Calculated properties

Sn3S2Te4 (P3m1, #156), +1.5% uniaxial strain parallel to [11-20] by mBEEF => calculated VBM–CBM gap 0.00 eV
Sc5Ag4Zn (P4/mmm, #123), -4.5% strain along [110], no Poisson relaxation by HSE06 => calculated VBM–CBM gap 0.00 eV
LaYCu4Si4 (Cmmm) by HSE06 => calculated VBM–CBM gap 0.00 eV
BaMn2NP (Cmcm, #63), P = 7.5 GPa by mBEEF (remark: not the ground state) => calculated VBM–CBM gap 0.00 eV